DFT results

- HfPt2S3Se3, As substituting for S (site 2 of 3) in a sheet, 1 in 9: TM (remark: doubtful) work function 5.65 eV
- YbPdZn, (001) slab, about 8 Å thick, with La for the outermost Yb: DFT-PBEsol work function 2.73 eV
- Hf4Fe [I4/m, no. 87], (100) facet, 7.7 Å film: DFT-PBEsol work function 3.57 eV
- ordered Zr0.2Ti0.8 [I4/m, no. 87], (101) facet, 10.5 Å film: optB88-vdW work function 3.09 eV
- Zr4PtZn [C2/m, no. 12], (100) facet, 5.4 Å film: DFT-PBEsol work function 3.76 eV
- VSn2Se6 [P-31m, no. 162], atomically thin sheet, 1 layer: r²SCAN+rVV10 work function 6.01 eV
- La2ZnIrO6 [P21/c, no. 14], (010) facet, 11.5 Å film: vdW-DF-C09 work function 4.40 eV
- CrN2 [P-6m2], (11-20) surface, 5.4 Å film: DFT-r2SCAN (remark: doubtful) work function 3.39 eV
- Ba2CuO4 [I4/mmm, no. 139], (001) facet, 12.8 Å film: DFT-r2SCAN work function 3.23 eV
- TiHfCN [P4/mmm, no. 123], (110) facet, 11.0 Å film: BLYP work function 2.55 eV
- CuAl2AsSe2 [I-4m2, no. 119], (100) facet, 9.9 Å film: vdW-DF2 work function 4.76 eV
- Sr3Ga4 [Immm, no. 71], (100) facet, 8.6 Å film: DFT-r2SCAN work function 2.99 eV